| formula | symmetry | system | functional | remark | result | experimental value |
|---|---|---|---|---|---|---|
| rhombohedral Sc₂Y₂AlN₅ | R3m | neutral vacancy on the Y sublattice (site 1 of 2), 30-atom supercell, referenced to the pure elements | MACE-MPA-0+D3(BJ) (machine-learned potential) | - | formation energy 7.36 eV | - |
| trigonal SnGe₂SeTe₂ | P3m1 | - | DFT-PBE | without LO-TO splitting | highest zone-center phonon 171 cm⁻¹ | - |
| rhombohedral Ti₃N₂(0001) | R-3c | film 4.8 angstroms in thickness | DFT-r2SCAN | - | surface energy 2.99 J/m² | - |
| trigonal InAl₂P₃(11-20) | P3m1 | film 4.0 angstroms in thickness | PBE+D3 | doubtful: it includes the strain energy of another functional's geometry | surface energy 0.78 J/m² | - |
| rhombohedral TaV₂Co₆Ni₃ | R-3m | - | WC | - | magnetic moment 0.16 μB per atom | - |
| cubic Li₃Bi | - | substitutional Te impurity at the Bi site, 1 out of 8 | DFT-PBEsol | doubtful: the moment doesn't fit the electron count, so bands are partly filled on this k-mesh | net spin moment of the cell 0.778 μB; largest spin moment on one atom 0.032 μB | - |
| monoclinic HgZnS₂ | Cm | substitutional Br impurity at the S site (site 3 of 6), 1 out of 18 | MACE-MPA-0+D3(BJ) (machine-learned potential) | - | substitution energy -0.12 eV | - |
| orthorhombic LiBiI₄(110) | Imma | film 9.4 angstroms in thickness | DFT-PBE | - | computed smallest direct gap 1.846 eV | - |
| anatase (TiO₂) | - | (110) facet, film 12.0 angstroms in thickness | RPBE | - | ionization energy 6.65 eV | TiO2 (anatase, I41/amd): ionisation energy = 7.3 eV (valence band maximum relative to vacuum) |
| tetragonal NaLaSn₂O₆ | I-42m | - | SCAN | - | computed band gap 2.71 eV | - |
| monoclinic Sc₂TiSiO₇(010) | Cm | film 4.3 angstroms in thickness | rigid-ion Morse (force field) | - | surface energy 1.59 J/m² | - |
| rhombohedral GeSb₂S₂Te₂ | R3m | - | DFT (LDA) | - | electron effective mass 0.18 electron masses | - |